Simulation summary

compound, space group, method, result
Zr3CTe, Cmcm, r2SCAN+rVV10, density ρ 7.35 g/cm^3; decomposition energy ΔE_d (compound minus competing phases) -30 meV atom⁻¹; cohesive energy 6.56 eV per atom; D(E_F) 0.29 per eV per atom
Sc5SiSe4, I4/m, DFT (PBEsol), density ρ 4.79 g/cm^3; decomposition energy ΔE_d (compound minus competing phases) 14 meV atom⁻¹; D(E_F) 0.46 per eV per atom